DFT results

Within r2SCAN meta-GGA, a (110) slab of orthorhombic ScZr$_2$Fe (No. 62) (film thickness 7.7 Å) is found to have a mean NN distance of 2.429 Å, a slab thickness between the outermost nuclei of 6.761 Å and a minimum atomic pair distance r$_{min}$ of 2.223 Å. Within rev-vdW-DF2, Fe substituting for As (6-fold site) in alpha-As2Te3 (C2/m) (1 in 12) (remark: doubtful) is found to have an energy of substitution of 0.21 eV. Within r2SCAN meta-GGA, a (110) slab of tetragonal Pd$_4$AuZn$_5$ (No. 123) (film thickness 6.1 Å) is found to have a surface energy σ of 1.34 J m-2. A (0001) slab of rhombohedral Pd$_2$Sn$_4$Sb (No. 166) (film thickness 9.5 Å) was studied in DFT (PBEsol), where its electronic density of states near the Fermi level (within about 0.2 eV) equals 0.464 states/eV per atom. A (11$\bar{2}$0) slab of trigonal CaAg$_2$S$_2$ (No. 164) (film thickness 8.3 Å) was studied in PET-OMat-S (machine-learned potential), where its surface energy σ equals 0.53 J m-2. A (010) slab of monoclinic CoCu$_2$Al$_4$ (No. 8) (film thickness 5.5 Å) was studied in r2SCAN meta-GGA, where its magnetic moment per atom equals 0.21 μB per atom. Within vdW-DF, monoclinic Cd$_5$ZnS$_4$TeSe (No. 6) is found to have a Cd$_5$ZnS$_4$Se$_2$–Cd$_5$ZnS$_4$Te$_2$ mixing energy (Pmm2 endmembers as reference) of 0.475 meV atom⁻¹. A neutral vacancy on the nitrogen sublattice (v$_{\mathrm{N}}$) (next to 3 Nb and 3 V) in trigonal Nb$_3$V$_2$C$_2$N$_3$ (No. 156) (40-site supercell) was studied in DFT (PBEsol), where its electronic density of states near the Fermi level (within about 0.4 eV) equals 0.518 states/eV per atom. monoclinic KFeCl$_4$ (No. 14) was studied in DFT (PBEsol), where its E$_{form}$ equals -1.25 eV per atom. Within HISS, a (010) slab of monoclinic Sn$_2$Ge$_3$Te$_5$ (No. 8) (film thickness 8.5 Å) is found to have an ionisation energy of 4.87 eV. orthorhombic Cu$_5$Zn$_6$ (No. 71) was studied in PET-OMAD-S (machine-learned potential) (remark: without LO-TO splitting), where its highest Γ-point phonon frequency equals 241 cm⁻¹. Within r2SCAN meta-GGA, a (110) slab of tetragonal Ca$_4$Mg (No. 87) (film thickness 13.6 Å) is found to have an electronic density of states near the Fermi level (within about 0.2 eV) of 1.289 states/eV per atom.